Computed values

Compound & Symmetry & Case & Theory & Remark & Result \\
\hline
TlNi$_{3}$O$_{6}$ (010) surface & C2/m & film 16.9 angstroms in thickness & BEEF-vdW & - & net magnetic moment 0.1 μB per atom \\
WPt3 & Pmmn & neutral W vacancy, 32-atom cell, W-rich & r²SCAN & - & formation energy 1.8 eV \\
PdAl$_{2}$ & Fm-3m & Sc on the Al site (ScAl), site fraction 1/16 & PBEsol & - & density of states within about 0.4 eV of the Fermi level 0.416 states/eV per atom \\
AgRhF$_{4}$ & P2$_{1}$/c & neutral Rh vacancy defect (VRh), supercell size: 24 atoms, reference: pure elements & r²SCAN & - & formation energy 3.5 eV \\
WNbTa4P6 & Imm2, #44 & neutral missing phosphorus atom (next to 2 Nb, 3 Ta and 1 W), 36-atom supercell, referenced to the pure elements & r²SCAN & - & formation energy 4.5 eV \\
ordered W$_{0.5}$Mo$_{0.5}$Te$_{2}$ & Pmn2$_{1}$ & two-dimensional (2D) nanosheet, 1-layer-thick film & rev-vdW-DF2 & - & density of states within about 0.2 eV of the Fermi level 0.185 states/eV per atom \\
tetragonal MoGe$_{2}$ & - & Na on the Ge site (NaGe), site fraction 1/18 & r²SCAN & - & lattice constant a 3.313 Å; lattice constant c 8.327 Å; mean distance from the doped site to its 10 nearest neighbours 2.799 Å; change in volume per atom 1.293 % \\
LaYAgCu (110) surface & F-43m & film 12.7 angstroms in thickness & WC & - & work function 3.0 eV \\
UCo4B & P6/mmm & La substituting for U (18-fold site), 1 in 6 & r²SCAN & doubtful & density of states within about 0.4 eV of the Fermi level 0.873 states/eV per atom; spin polarisation near the Fermi level -52.05 %; net spin moment of the cell 11.37 μB; largest spin moment on one atom 2.279 μB \\
Ru4Pt3 & I4/mmm & neutral Ru-on-Pt antisite (next to 8 Pt and 4 Ru), 35-atom cell & HISS & - & density of states within about 0.4 eV of the Fermi level 0.660 states/eV per atom \\
BaIrGa$_{2}$ (10-10) surface & P6$_{3}$/mmc & film 7.4 angstroms in thickness & PBEsol & - & work function 3.3 eV \\
Sr2Pt3AgSn4 & P-4m2 & Ni substituting for Pt (4-fold site), 1 in 12 & r²SCAN & - & substitution energy 1.3 eV \\
Mg2RhSn & P63/mmc & Ni substituting for Rh, 1 in 8 & PBEsol & - & density of states within about 0.4 eV of the Fermi level 0.352 states/eV per atom \\
Ni$_{6}$Mn$_{5}$Fe & C2/m & - & HSE06 & doubtful: it includes the strain energy of another functional's geometry & formation energy 0.2 eV per atom \\
YScGa (100) surface & P4/nmm & film 12.7 angstroms in thickness & SOGGA & - & work function 3.0 eV \\
TiNbPdZn & P4mm & neutral Ti-on-Pd antisite, 32-atom cell, from the pure elements & r²SCAN & - & formation energy 1.5 eV \\
Ru$_{3}$Sn$_{7}$ & Im-3m & Os on the Ru site (OsRu), site fraction 1/12 & r²SCAN & - & lattice constant a 9.408 Å; mean distance from the doped site to its 9 nearest neighbours 2.781 Å; change in volume per atom 0.095 % \\
α-K$_{3}$NiO$_{2}$ & - & neutral Ni vacancy defect (VNi), supercell size: 24 atoms, reference: pure elements & PBEsol & - & formation energy 1.0 eV \\
RuCoAl (001) surface & Cmcm & film 6.4 angstroms in thickness & PBEsol & - & mean distance to the nearest neighbour 2.436 Å; distance between the film's outermost nuclei 4.722 Å; shortest distance between two atoms 2.336 Å \\
AgInSe2 & R-3m & Pt substituting for In, 1 in 7 & AM05 & - & computed gap between filled and empty levels 0.000 eV \\
Cr$_{2}$Mn (10-11) surface & P-3m1 & film 9.9 angstroms in thickness & MACE-MPA-0 (machine-learned potential) & - & surface energy 3.3 J/m² \\
Ni$_{3}$AuSn$_{6}$ & R-3m & - & HSE06 & doubtful: it includes the strain energy of another functional's geometry & formation energy -0.2 eV per atom \\
Cs2LiMnH6 & P-3 & neutral He interstitial, 30-atom cell & HSE06 & doubtful & computed widest gap near the Fermi level 2.902 eV \\
In2GaAl3As6 & P1 & Tl substituting for Al (site 2 of 3), 1 in 12 & r²SCAN & - & lattice constant a 4.122 Å; lattice constant b 8.251 Å; lattice constant c 9.239 Å; mean distance from the doped site to its 4 nearest neighbours 2.667 Å; change in volume per atom 1.194 % \\